At the PBEsol level, Cr substituting for Fe in L12 Fe3Pt [Pm-3m] (1 in 24) (remark: doubtful) shows an energy of substitution of -0.47 eV.
At the r2SCAN+SOC level, a Sn dopant on a Ta site (site 2 of 2) in triclinic C6Ta3Ti2V [P-1] (1 of 6 replaced) (remark: doubtful: it includes the strain energy of another functional's geometry) shows an energy of substitution of 6.35 eV.
According to r2SCAN, a Ti dopant on a Zr site in trigonal Bi2FeHf3Zr3 [P31m] (1 of 9 replaced) has an energy of substitution of 0.33 eV.
At the BEEF-vdW level, a Si dopant on a P site (site 2 of 2) in monoclinic O8P2W [C2/m] (1 of 8 replaced) (remark: doubtful: it includes the strain energy of another functional's geometry) shows an energy of substitution of 0.09 eV.
According to HSE06, N substituting for S (4-fold site) in V3S4 [P63/m] (1 in 16) (remark: doubtful: it includes the strain energy of another functional's geometry) has an energy of substitution of 1.15 eV.
According to PBEsol+D3(BJ), a Sb dopant on a P site (next to 4 In) in tetragonal As2GaIn5P4 [P-4m2] (1 of 8 replaced) (remark: doubtful: it includes the strain energy of another functional's geometry) has an energy of substitution of 0.61 eV.
According to PET-OMat-S (machine-learned potential), an Al dopant on an Ag site in delafossite AgInO2 (1 of 16 replaced) has an energy of substitution of -1.79 eV.
At the optB88-vdW level, a Sr dopant on a Ca site in tetragonal Ca2IrSn8 [P4/mmm] (1 of 8 replaced) (remark: doubtful: it includes the strain energy of another functional's geometry) shows an energy of substitution of -0.20 eV.